Computed values

isolated neutral Sr–Ru atom pair, lowest electronic state found, spin-unrestricted by scalar-relativistic r2SCAN (remark: the basis may hold a barely bound electron too tightly) → ⟨S²⟩(R = 0.4 Å) 1.00
SiGe (space group F-43m) doped with Al to 1.5×10²¹ cm⁻³ (6.25% substitution of Ge), ordered alloy, periodic array of neutral dopants, at the undoped r2SCAN lattice by r²SCAN (remark: not checked against measurements) → average linear lattice strain if the cell were allowed to relax 0.165 %, linear lattice strain per unit dopant concentration 1.13 Å³, theoretical lattice-strain component of ΔE_g upon doping 0.008 eV